[harmonic transition-state theory on r²SCAN+rVV10//rev-vdW-DF2] dissociation of adsorbed Mo(CO)₆ into adsorbed Mo(CO)₅ and CO on the Si-terminated (112) surface of tetragonal MoSi₂ carrying 4.8 I atoms per nm², 1.65 nm² surface supercell (remark: the same calculation in rev-vdW-DF2 missed its lab check on clean surfaces' barriers; may be too fast, as any rise to the separated fragments isn't counted): log10 of the forward rate constant in s⁻¹ (200 °C) = -1.9, log10 of the forward rate constant in s⁻¹ (300 °C) = 0.6, log10 of the forward rate constant in s⁻¹ (400 °C) = 2.3, log10 of the reaction probability per collision from the gas (300 °C, if the layer doesn't block it) = -11.5
[harmonic transition-state theory on r²SCAN+rVV10//rev-vdW-DF2] reaction CH3* → CH2* + H* on Si-terminated NiSi2(111) precovered with 5.2 CH3 per nm², 1.15 nm² surface supercell (remark: the same calculation in rev-vdW-DF2 missed its lab check on clean surfaces' barriers): log10 of the forward rate constant in s⁻¹ (200 °C) = -3.6, log10 of the forward rate constant in s⁻¹ (300 °C) = -0.8, log10 of the forward rate constant in s⁻¹ (400 °C) = 1.2, log10 of the backward rate constant in s⁻¹ (300 °C, per site at unit coverages) = 5.8
[harmonic transition-state theory on optB88-vdW//rev-vdW-DF2] the reaction HCOOH* → HCO* + OH* on Rh(111) precovered with 3.0 CH2CHCH2 per nm², 1.01 nm² cell (remark: the same calculation in rev-vdW-DF2 missed its lab check on clean surfaces' barriers): log10 of the forward rate constant in s⁻¹ (200 °C) = 8.9, log10 of the forward rate constant in s⁻¹ (300 °C) = 9.4, log10 of the forward rate constant in s⁻¹ (400 °C) = 9.8
[harmonic transition-state theory on r²SCAN+rVV10//rev-vdW-DF2] the reaction CH3CHCH2* → CH3CHCH* + H* on Al-terminated D023-ZrAl3(110) (remark: the same calculation in rev-vdW-DF2 missed its lab check on barriers): log10 of the forward rate constant in s⁻¹ (200 °C) = 1.3, log10 of the forward rate constant in s⁻¹ (300 °C) = 3.4, log10 of the forward rate constant in s⁻¹ (400 °C) = 4.8, log10 of the backward rate constant in s⁻¹ (300 °C, per site at unit coverages) = 2.0, log10 of the reaction probability per collision from the gas (300 °C) = -5.9
[harmonic transition-state theory on RPBE//rev-vdW-DF2] CH₃C(O)CHCHCHCH* → CH₂C(O)CHCHCHCH* + H* on Pt(111): log10 of the forward rate constant in s⁻¹ (200 °C) = 1.9, log10 of the forward rate constant in s⁻¹ (300 °C) = 3.7, log10 of the forward rate constant in s⁻¹ (400 °C) = 4.9, log10 of the backward rate constant in s⁻¹ (300 °C, per site at unit coverages) = 5.0
[harmonic transition-state theory on RPBE//rev-vdW-DF2] loss of one H atom from adsorbed IrH(PF₃)₄ to the Ir(111) surface, leaving Ir(PF₃)₄* and H*, at a phosphorus precoverage of 5.0 atoms per nm², 1.61 nm² surface supercell (remark: the reactant is unbound in this method, so this means little): log10 of the forward rate constant in s⁻¹ (200 °C) = -3.0, log10 of the forward rate constant in s⁻¹ (300 °C) = 0.0, log10 of the forward rate constant in s⁻¹ (400 °C) = 2.1
[harmonic transition-state theory on RPBE//rev-vdW-DF2] reaction RuO(cymene)* → RuO* + cymene* on Ru(10-15), cymene: p-cymene (remark: a bond is so stretched that an adsorbate may be little more than its pieces): log10 of the forward rate constant in s⁻¹ (200 °C) = 12.0, log10 of the forward rate constant in s⁻¹ (300 °C) = 12.1, log10 of the forward rate constant in s⁻¹ (400 °C) = 12.2
[harmonic transition-state theory on optB88-vdW//rev-vdW-DF2] the reaction W(C2H5)F* → WF* + C2H5* on W(110) (remark: the same calculation in rev-vdW-DF2 missed its lab check on barriers): log10 of the forward rate constant in s⁻¹ (200 °C) = 5.3, log10 of the forward rate constant in s⁻¹ (300 °C) = 6.6, log10 of the forward rate constant in s⁻¹ (400 °C) = 7.6, log10 of the backward rate constant in s⁻¹ (300 °C, per site at unit coverages) = 7.2